DFT results

| Formula | Space group | Functional | Result |
|---|---|---|---|
| Sn<sub>5</sub>As<sub>4</sub>S | I4/mmm | r²SCAN | formation energy -0.11 eV/atom |
| K2AgCl2F2 | Cmce | r²SCAN | largest spin moment within a sphere 0.49 μB; best other order less best altermagnet -29 meV per magnetic atom |
| FrAsSe<sub>3</sub> | P2<sub>1</sub> | r²SCAN+rVV10 | electron density of states mass 1.3 m_e; effective density of conduction states at 300 K 3.6e+19 per cm³; distance to the next conduction band 0.30 eV; hole mass 2.5 m_e; hole density of states mass 3.6 m_e; effective density of valence states at 300 K 1.7e+20 per cm³ |
| ReBe<sub>22</sub> | Fd-3m | r²SCAN | unscreened plasma energy of free electrons 3.78 eV; sunlight absorbed by an opaque piece 43 %; daylight through a 10 nm film 21 %; mean interband ε2 from 800 to 2500 nm 32 |
| GdAuAs<sub>2</sub> | Pnma | r²SCAN | sizes of spin moments (with spin-orbit coupling, Gd) 7.01 μB |
| Rb<sub>3</sub>LaAc<sub>2</sub>Se<sub>6</sub> | C2/m | r²SCAN+rVV10 | energy above hull 3 meV/atom; cohesive energy 4.64 eV/atom; density 5.21 g/cm³; formation energy with spin-orbit coupling -2.087 eV/atom |
| CeMg<sub>2</sub>Si<sub>2</sub> | P4/mmm | r²SCAN | log moment slope with log volume 1.11; hydrostatic bulk modulus 67.1 GPa |
| Ti<sub>2</sub>CoRh<sub>2</sub>CuAl<sub>2</sub> | P-4m2 | r²SCAN | nearest neighbours (Ti–Co) 2.59 Å; nearest neighbours (Ti–Rh) 2.59 Å; nearest neighbours (Co–Al) 2.60 Å; nearest neighbours (Rh–Al) 2.60 Å; nearest neighbours (Cu–Al) 2.61 Å |
| BaTiP<sub>2</sub>S<sub>8</sub> | P-3 | r²SCAN | hole mass (in the ab plane) 1.0 m_e; hole mass (along c) 1.8 m_e |
| Y<sub>3</sub>PdAl<sub>3</sub>Sn<sub>2</sub> | P-62m | r²SCAN | nearest neighbours (Pd–Al) 2.71 Å; nearest neighbours (Y–Pd) 2.89 Å; nearest neighbours (Al–Sn) 2.90 Å |
| ZnBeTe<sub>2</sub> | Pmn2<sub>1</sub> | r²SCAN+rVV10 | distance to the next valence band 0.03 eV |
| Pt<sub>4</sub>AuZn | P4/mmm | r²SCAN | interband ε2 (3 eV) 11; interband ε2 (5 eV) 5.9 |